Computed values

Within r2SCAN, AgPdPt2Mg4 (R-3m) is found to have a bulk modulus of 108 GPa.

Within r2SCAN+D3(BJ), HfSn2S2Se4 (P3m1) is found to have a bulk modulus of 34 GPa.

Zr2BN (Cmcm) was studied in HSE06, where its bulk modulus equals 219 GPa.

VTlN2 (Fd-3m) was studied in PET-MAD-S 1.6 (machine-learned potential), where its bulk modulus equals 110 GPa.

Sn2TiS4Se2 (Cm) was studied in PET-MAD-S 1.6+D3(BJ) (machine-learned potential), where its bulk modulus equals 35 GPa.

ordered Pt3In0.5Al0.5 (P4/mmm) was studied in MACE-MPA-0 (machine-learned potential), where its bulk modulus equals 204 GPa.

Within r2SCAN, MgTaCo2 (Fm-3m) is found to have a bulk modulus of 173 GPa.

SnGeSc4S8 (R3m) was studied in PET-MAD-S 1.6 (machine-learned potential), where its bulk modulus equals 62 GPa.

Within WC, LuBaTe2Br (P4/mmm) is found to have a bulk modulus of 42 GPa.

Within r2SCAN, MgSnCl6 (R-3) is found to have a bulk modulus of 30 GPa.

CuFe2Zr3 (P4/mmm) was studied in SevenNet-l3i5 (machine-learned potential), where its bulk modulus equals 131 GPa.

Within rVV10, C5H5F3GaN (P21/c) is found to have a bulk modulus of 15 GPa.